{"formula": "dibarium silicide", "sg": "Fm3̄m, No. 225", "case": "(111) surface plane", "xc": "the study of adsorption in HSE06+D4 (starting from r2SCAN's structures)", "energy of adsorption of sulfur from D4-corrected HSE06 [eV]": -2.61}